Calculated properties

DFT-PBEsol run on orthorhombic titanium orthosilicate (TiSiO4) (space group Cmmm, no. 65), uniaxial ε_[001] = +4.5%, ε_⊥ = 0 (remark: doubtful) finished: average high-frequency dielectric constant = 5.853
DFT-PBEsol run on AlGa2P3 (space group I-4m2), +1% biaxial strain in the (001) plane (remark: without LO-TO splitting) finished: highest Γ-point phonon frequency = 437 cm⁻¹
DFT-PBEsol run on cubic strontium hafnate (SrHfO3) (space group Pm-3m, no. 221), cell parameters taken from SrRuO3 finished: calculated band gap = 3.9 eV; vs measured: unstrained SrHfO3 (cubic perovskite, Pm-3m): band gap = 6.1 eV
SevenNet-l3i5 (machine-learned potential) run on tetragonal lutetium niobate (LuNbO4) (space group P-4m2, no. 115) finished: E_form = -2.9 eV per atom
revPBE+D3(BJ) run on CsPbSnI5 (space group Fmmm), -0.5% uniaxial strain along [010] finished: V/N = 40 Å³/atom
optB86b-vdW run on Zr2Pt2SSe7 (space group P3m1) (remark: doubtful: it includes the strain energy of another functional's geometry) finished: E_form = -0.9 eV per atom
DFT-PBEsol run on trigonal Ag2BaS2 (space group P-3m1, no. 164), under biaxial strain of +1.5% in the (10-10) plane finished: calculated band gap = 0.7 eV
DFT-PBE run on Ti2ZrMoC4 (space group C2/m) (remark: doubtful: it includes the strain energy of another functional's geometry) finished: E_form = -0.7 eV per atom